[r²SCAN+rVV10//rev-vdW-DF2] I abstraction from adsorbed cyclo[CH(SiI2)CHCHCHCH] giving adsorbed cyclo[CH(SiI)CHCHCHCH] and adsorbed I on Ru/Si-terminated CsCl-type RuSi(110) (remark: the same calculation in rev-vdW-DF2 missed its lab check): activation energy (Ea) relative to the adsorbed reactant state = 0.22 eV
[rev-vdW-DF2] loss of H from the side group of cyclo[C(C(CH3)2)CHCHC(CH3)CHCH]* to the surface, giving cyclo[C(C(CH2)(CH3))CHCHC(CH3)CHCH]* + H*, on Ru(10-11) (remark: not checked against measurements): ΔrE for separately adsorbed species = -0.65 eV
[PW6B95-D3(BJ)//ωB97X-D3(BJ)] gas-phase reaction CoCp(CO) + cyclo[NHSiH2NHSiH2] → CoH(cyclo[NSiH2NHSiH2])Cp(CO), second reactant: a molecular model of a silazane ring of two Si; surface modeled: silicon nitride (remark: not checked against measurements; a structure keeps a stray imaginary mode): ΔH‡ (298 K, triplet path, vs. separated reactants) = 124.6 kJ/mol
[B2GP-PLYP-D3(BJ)//ωB97X-D3(BJ)] gaseous ZnMe(OPh), name: methyl(phenoxo)zinc (remark: not checked against measurements): IP_vert = 7.93 eV, adiabatic IE = 7.67 eV, AEA = 0.22 eV, anion vertical electron detachment energy (VEDE) = 1.44 eV
[transition-state theory on optB88-vdW//r²SCAN+rVV10] a-Si3N4 surface bearing 4.3 NH2 groups and 4.3 NH groups per nm², reaction N-H* + SiPh(OMe)3 → N-SiPh(OMe)2* + MeOH (SiPh(OMe)3 = trimethoxy(phenyl)silane), 1.16 nm² cell, gas at 10 Pa (remark: r2SCAN+rVV10 missed its lab check on sticking probabilities; its edge-sharing tetrahedra may be unusually reactive; one patch of a glass that a learned potential made; the slab has a lower form): log10(k_rev/s⁻¹) at 250 °C = 3.6, log10 of the fraction of impinging molecules that react at 250 °C = -9.4
[r2SCAN] a-InGaZnO (In:Ga:Zn = 3:1:1), In atom (bonded to 6 O; 3.74 Å from the defect) at an O vacancy holding one H (charge -1; as H on metal; the missing O was bonded to 3 In; nearest metals In at 1.8 Å, In at 1.9 Å, In at 2.1 Å, Ga at 3.5 Å and In at 3.7 Å) (remark: not checked against measurements; a learned potential made the glass; it may ionize in a larger cell; metals trap two of the electrons, and in HSE06 such forms are almost never as stable as charge +1; without the cell's charged background, about 0.2 eV higher per unit of positive charge; with the core hole its sign may differ): In 1s binding energy shift in the initial-state approximation, relative to the In mean in the pristine film = 0.01 eV, initial-state In 1s core-level binding energy shift relative to the same atom in the defect-free structure = 0.03 eV
[r²SCAN-D4//ωB97X-D3(BJ)] the gas-phase dissociative ionization e⁻ + CuEt → Cu⁺ + C2H5 + 2 e⁻ (remark: not checked against measurements): minimum energy thermochemically required for the reaction at 0 K = 10.48 eV
[r²SCAN+rVV10] a 2-atom In cluster on bare GaN(10-10), lowest form found, unreacted with the surface (remark: this method missed its lab check): energy per atom to break the cluster up completely into isolated adatoms on the surface = 0.08 eV, dissociation energy for loss of one atom as an isolated adatom = 0.16 eV, Eb/n relative to isolated gas-phase atoms (positive = bound) = 2.40 eV
[r²SCAN+rVV10] free-standing (210) slab of antipolar orthorhombic (Pbca) ZrO2 with 7 cation layers, indexed on a 10.1 × 5.3 × 5.1 Å cell, bare (remark: not checked against measurements): mean cation q_Bader (cation layer 1 from the higher-E_vac face) = 2.59 e, mean cation q_Bader (cation layer 2 from the higher-E_vac face) = 2.66 e, mean cation q_Bader (cation layer 3 from the higher-E_vac face) = 2.68 e, mean cation q_Bader (cation layer 4 from the higher-E_vac face) = 2.68 e, mean cation q_Bader (cation layer 5 from the higher-E_vac face) = 2.68 e, mean cation q_Bader (cation layer 6 from the higher-E_vac face) = 2.66 e
[r²SCAN+rVV10] freestanding (001)-oriented HfO2 thin film 6 cation layers thick, cut from the ferroelectric orthorhombic Pca2_1 phase, polar axis c, 1×2 cell, with 2 × (OH⁻ added on the positive face and H⁺ added on the negative face), doped with 1 Mg for Hf and 1 O vacancy per 52 Å² cell, dopants in the outermost cation layer at the polarization's negative face (remark: not checked against measurements; sensitive to the arrangement of H): dopant-induced shift in the vacuum-level step ΔE_vac (P+ surface minus P− surface) = -0.11 eV
[r²SCAN ΔSCF on r²SCAN+rVV10 geometries] low-cristobalite SiO2 (101) facet terminated by single silanols at 4.9/nm², Hf atom (in C2H7HfO3Zn; bonded to 3 O, and to 2 O of the surface) of the adsorbed product of the step Hf-O-H* + ZnEt2 → Hf-O-ZnEt* + C2H6 (earlier: HfCl4 binds at O-H and loses Cl as HCl, then H2O replaces the grafted group's Cl with OH, releasing HCl (three times)), coverage 0.61 per nm² (remark: not checked against measurements; the product may have lower forms; less sure for a transition metal in a compound): ΔEB(Hf 4f7/2) relative to Hf bound to 4 Cl in HfCl4(g) = -1.67 eV, initial-state part of BE(Hf 4f7/2) − BE(4f7/2 of Hf bonded to 4 Cl in HfCl4 gas) = -1.37 eV, electronic relaxation part of the hafnium 4f7/2 XPS shift, referenced to Hf attached to 4 Cl in HfCl4 vapour = -0.30 eV
[r²SCAN + a Boltzmann size-effect model] LiNi2Si [Fm-3m, No. 225], (001) top surface, current in that plane and perpendicular to [110], single crystal with fully diffuse surfaces (remark: not checked against measurements; its bulk resistivity comes from a calculation that missed its lab check): ρ(295 K) of a square wire, w = h = 5 nm = 20.7 μΩ·cm, ρ(295 K) of a square wire, w = h = 10 nm = 13.6 μΩ·cm, ρ(295 K) of a square wire, w = h = 20 nm = 9.95 μΩ·cm
[ωB97M(2)//PBE0-D3(BJ)] gas-phase reaction TiCl3(acac) → TiCl3 + acac, acac: acetylacetonato (remark: not checked against measurements): bond strength as the dissociation enthalpy at T = 298 K = 376.0 kJ/mol
[HSE06] CsRu2As2 [I4/mmm, No. 139], r2SCAN structure: ρλ along the a axis at constant λ = 17.1 ×10⁻¹⁶ Ω m², product of bulk resistivity and electron mean free path for current along c, with constant mean free path = 70.8 ×10⁻¹⁶ Ω m², ρλ (constant λ, from direction-averaged σ) = 22.9 ×10⁻¹⁶ Ω m²
[harmonic transition-state theory on RPBE//rev-vdW-DF2] reaction Al(Cp)* → Al* + (Cp)* on Al-terminated θ-CuAl2(001) precovered with 10.9 Al per nm², 1.46 nm² cell (remark: the surface itself rearranges): log10(k1/s⁻¹), forward step, T = 200 °C = 4.1, log10(k1/s⁻¹), forward step, T = 300 °C = 5.4, log10(k1/s⁻¹), forward step, T = 400 °C = 6.4
[r²SCAN+rVV10] w-Al0.67Sc0.33N:Gd with Gd at 4.17% of cation sites, stress-free, one quasi-random Al30Sc16Gd2N48 cell, single domain (remark: this method missed its lab check): 33 component of the piezoelectric strain tensor d = 25.2 pm/V, 31 component of the piezoelectric strain tensor d = -9.1 pm/V, 15 component of the piezoelectric strain tensor d = -2.6 pm/V, effective piezoelectric coefficient d33,f of a clamped film along c = 12.98 pm/V